We ran r²SCAN ΔSCF on r²SCAN+rVV10 geometries on an O atom (in C6H20Hf2N3O3; bonded to H and 2 Hf) of the adsorbed product of the step Hf-O-H* + Hf(NMe2)4 → Hf-O-Hf(NMe2)3* + HNMe2 (earlier: HfCl4 binds at O-H and loses Cl as HCl, then H2O replaces the grafted group's Cl with OH, releasing HCl (three times)) on (101) face of alpha-cristobalite SiO2 carrying 4.9 hydroxyls per square nanometre as single silanols (surface concentration Γ = 0.61 nm⁻²) (remark: its lab check passed, but had no case like this; the product may have lower forms) and found that its core-level O 1s binding energy (from the vacuum level of the adsorbate-free surface, calibrated to one measured line) is 537.76 eV, its core-level O 1s binding-energy shift (relative to the substrate's own line) is -0.21 eV, its initial-state part of the O 1s shift (relative to the substrate's own line) is 0.00 eV and its final-state (screening) part of the O 1s shift (relative to the substrate's own line) is -0.21 eV.